| Formula | Symmetry | System | Method | Remark | Result |
|---|---|---|---|---|---|
| Ca4Ni3C3N2 | C2/m | (010) slab, Ca4Ni3C3N2-terminated, with Ca4Ni3C3N2 beneath | r2SCAN meta-GGA | - | outer atoms move out from slab middle (C) -0.09 Å; outer atoms move out from slab middle (N) -0.26 Å |
| K4P2O7 | P63/mmc | (10-10) slab, terminated by 2 K (out of K2P2O), with 2 O, P2O (out of K2P2O) and 4 O beneath, from the bulk band edges | r2SCAN meta-GGA | - | ionization potential 5.04 eV |
| Al2Si2O7 | C2/m | interstitial H, in the growth that favours it most | r²SCAN with HSE06 band edges | The perfect crystal gains by a distortion that a defect or a carrier set off in another calculation, so it is probably unstable at 0 K, and these numbers are for the undistorted form | formation energy with Fermi level at valence band top (charge +1) -2.90 eV; formation energy with Fermi level at valence band top (charge -1) 6.95 eV |
| Heusler AlHfPd2 | Fm-3m | neutral V_Hf defect, Hf-rich | r2SCAN meta-GGA | - | unrelaxed formation energy 2.56 eV; change of net moment 0.0 μB |
| Sn0.952Mo0.048S2 | P-3m1 | random alloy | r²SCAN+rVV10 | - | mixing energy 10.7 meV/atom; interaction parameter 0.707 eV per shared site; net spin moment 0.03 μB/atom; density 4.38 g/cm³; volume above Vegard's law 0.7 % |
| C | Fd-3m | (C_i + Be_C) complex | r2SCAN meta-GGA | - | binding energy (positive if they attract) (Be_C(-2) + C_i(0) → Be_C–C_i(-2)) 0.76 eV |
| BeSeO3·H2O | P212121 | Li on Be's site | HSE06 hybrid DFT | - | transition level above valence band (+1/0) 0.91 eV; transition level below conduction band (+1/0) 5.67 eV; transition level above valence band (0/-1) 1.05 eV; transition level below conduction band (0/-1) 5.53 eV |
| Bi3SbO7 | P-1 | O_i defect | HSE06 hybrid DFT | - | transition level above valence band (0/-2) 1.23 eV; transition level below conduction band (0/-2) 2.29 eV |
| WO3 | P-421m | (100) surface, ending in half a plane of O over half a plane of O and W | r2SCAN meta-GGA | - | surface energy 0.89 J/m² |
| perovskite ZrCaS3 | - | Zr_i defect | r²SCAN with HSE06 band edges | further charges may be stable | zero phonon line (hole capture at charge +3) 1.45 eV; relaxation energy (hole capture at charge +3) 0.46 eV; mean phonon energy (hole capture at charge +3) 33 meV; lower bound on the Huang Rhys factor (hole capture at charge +3) 13.9; classical barrier to nonradiative capture (hole capture at charge +3) 0.53 eV; emission peak if radiative (hole capture at charge +3) 0.99 eV |
| ZrSiO4 | I41/amd | (F_O + Al_Si) complex | PBE0 | - | transition level above valence band (+1/0) 0.58 eV; transition level above valence band (0/-1) 6.51 eV |
| SnCu2BaSe4 | Ama2 | (010) slab, Se-terminated, with Sn beneath, from the bulk band edges | r²SCAN+rVV10 | - | ionization potential 5.30 eV |
| C5H10N7NaO2 | P-1 | (101) surface, ending in H (out of NaH) over O (out of H2O), 2 H (out of H2O), N, CN, Na (out of NaH) and N | r²SCAN+rVV10 | - | surface energy 0.24 J/m² |
| Cu2HgSnTe2Se2 | C2 | F on Se's site | HSE06 hybrid DFT | - | transition level above valence band (+1/0) 0.37 eV; transition level below conduction band (+1/0) 0.00 eV |
| Rh3LaSi2 | Imma | (010) slab, terminated by a half layer of LaRh, with Si beneath | r2SCAN meta-GGA | - | outer atoms move out from slab middle (La) -0.22 Å; outer atoms move out from slab middle (Rh) -0.19 Å |
| AuK5P2 | P63/mmc | Sr_K defect, site 4f at 1/3 2/3 0.05 | r²SCAN+rVV10 with HSE06 band edges | - | transition level above valence band (+1/0) 1.19 eV; transition level below conduction band (+1/0) 0.04 eV |